DFT results

KWN2 (I-42d, #122) / DFT-r2SCAN / density of W d states at the Fermi level 1.27 per eV per W atom